spin-polarised G0W0@HSE06 (with PBE+U's spin-orbit coupling added) predicts that trigonal manganese(II) fluoride (MnF2) (P-3m1) (start: HSE06) has a HSE06+G0W0 band gap with spin-orbit coupling of 6.94 eV, a conduction-band-edge exchange splitting ΔEex (G₀W₀/HSE06 + SOC) of 0.62 eV and a separation between the CBM and the lowest empty d state in spin-orbit-corrected one-shot GW starting from HSE06 of 2.77 eV. DFT (r2SCAN) gives orthorhombic BOsY (Pnma) (spin polarization neglected) a formation enthalpy of -0.35 eV per atom. hybrid DFT (HSE06) gives hexagonal BaNbO6Pa (P6322) a theoretical minimum direct band gap of 5.03 eV. r2SCAN+U predicts that rhombohedral FeNi2O6Ta (R3) has a largest site-resolved magnetic moment of 3.94 μ_B, a magnetisation μ0M of 0.00 T and an E(lowest non-FM order) − E(FM) of -31 meV per magnetic atom. DFT (r2SCAN) gives monoclinic FeNa2O3 (C2/m) a largest site-resolved magnetic moment of 2.96 μ_B, a magnetisation μ0M of 0.00 T and an E(lowest non-FM order) − E(FM) of -125.6 meV per magnetic atom. r2SCAN fit to orders, Monte Carlo predicts that CoGeS3 (P42/mcm) (transition: Néel) has a Néel temperature TN from a fit to the energies of magnetic orderings of 159 K. HSE06+D3 predicts that BaPbI2F2 (P4/nmm) has a net magnetic moment μ of 0.00 Bohr magnetons per atom. DFT (r2SCAN) gives rhombohedral Al5Be2Rh6 (R-3m) a V/N of 12.7 Å^3/atom.